| formula | case | method | remark | defect-induced initial-state Si 2p binding-energy shift averaged over 2 atoms 4.4 Å from the defect center (lower-valued of 2 site types at that distance) [eV] | defect-induced Si 2p XPS binding energy shift in the initial-state approximation for the one atom of the higher-valued of 2 types located 4.4 Å from the center of the defect [eV] | O 1s ΔBE due to the defect (initial state, single atom, r = 5.2 Å from the defect centre) [eV] | O 1s ΔBE due to the defect (initial state, single atom, r = 5.3 Å from the defect centre) [eV] | O 1s ΔBE due to the defect (initial state, single atom, r = 5.5 Å from the defect centre) [eV] | Si 2p ΔBE due to the defect (initial state, single atom, r = 6.1 Å from the defect centre) [eV] |
|---|---|---|---|---|---|---|---|---|---|
| model 3 of the SiO2/Si(001) interface | regular Si-Si bond with added F (charge 0; spin moment 1 μB; 0.5 Å into the Si from the interface; nearest its centre are Si at 0.6 Å, O at 1.2 Å and O at 1.9 Å) in a stack | PBEsol on HSE06 geometries | atoms' shifts narrowly missed their lab check; one small model of the interface; the passivant doesn't stay bonded at the defect; the named bond stays whole, and another breaks | 0.01 | 0.06 | 0.30 | -0.13 | -0.03 | 0.11 |